First-principles data

R3m phase of InGaZnO4 with niobium impurities occupying 6.25% of the gallium lattice sites (7.7×10²⁰ per cm³), crystal with separate Ga and Zn layers, neutral dopants in a periodic supercell, undoped r2SCAN lattice parameters, C_s site symmetry, without SOC by LAK on r²SCAN geometries (remark: not checked against measurements; another form is close in energy, and other methods may prefer it) -> mean energy of the minority-spin Nb d level in the conduction band (above the valence band edge) 4.63 eV, bottom of the minority-spin Nb d level in the conduction band (above the valence band edge) 4.22 eV, top of the minority-spin Nb d level in the conduction band (above the valence band edge) 5.09 eV, occupancy f of the Nb-d level in the CB (minority spin) 0.0 %, share on Nb of the minority-spin Nb d level in the conduction band 56 %
Nb-doped ZnO (P63mc, 2.08% of Zn sites substituted, 8.8×10²⁰ cm⁻³), periodic array of neutral dopants, at the undoped r2SCAN lattice, site symmetry m, no spin-orbit coupling by TASK on r²SCAN geometries (remark: not checked against measurements; another form is close in energy, and other methods may prefer it; dopant states pin the Fermi level, so the carrier count is an estimate) -> mean energy of the minority-spin Nb d level in the conduction band (above the valence band edge) 5.11 eV, bottom of the minority-spin Nb d level in the conduction band (above the valence band edge) 4.94 eV, top of the minority-spin Nb d level in the conduction band (above the valence band edge) 5.41 eV, occupancy f of the Nb-d level in the CB (minority spin) 0.0 %, share on Nb of the minority-spin Nb d level in the conduction band 66 %